Computed values

Co substituting for Ru at the Σ3 (112)[1-10] symmetric tilt grain boundary in CsCl-type RuAl, one solute atom per 0.87 nm² / RPBE (remark: not checked against measurements) / solute segregation energy to the energetically preferred site from a substitutional site in bulk RuAl (negative if bound): -0.01 eV